- CoRh2CuAl8 [Cmmm]: WC density of states within about 0.4 eV of the Fermi level 0.413 states/eV per atom